Compound & Symmetry & Case & Functional & Mean strain normal to the load axis [%] \\
\hline
RbPtO₆Cl & P312 & [0001] axis strained uniaxially by -1% & r²SCAN & 0.073 \\
Cs5AgCl4 & I4/mmm & +0.8% uniaxial strain along [001] & HSE & -0.126 \\
Ni₃In & P6₃/mmc & [11̄00] axis strained uniaxially by -1.6% & r²SCAN & 0.533 \\
InAl₂N₃ & I4̄m2 & [110] axis strained uniaxially by +3% & r²SCAN & -1.023 \\
KGeO6I & P312 & +2.4% uniaxial strain along [1-100] & r²SCAN & -0.759 \\
CoCu₅ & P4/mmm & [001] axis strained uniaxially by +0.75% & r²SCAN & -0.275 \\
Zr₂CO & R3̄m & [0001] axis strained uniaxially by -0.5% & r²SCAN & 0.131 \\
CsZn₄BiAs₂ & P4/mmm & [001] axis strained uniaxially by -2% & r²SCAN & 0.395 \\
9R-BaRuO3 & R-3m & -3.6% uniaxial strain along [11-20] & r²SCAN & 1.058 \\
Ca2Rh3Ni & R-3m & -2% uniaxial strain along [1-100] & r²SCAN & 0.672 \\
RbNaS & P4/nmm & [001] axis strained uniaxially by -1% & GGA-PBEsol & 0.356 \\
wurtzite BP & - & [0001] axis strained uniaxially by +1.6% & r²SCAN & -0.060 \\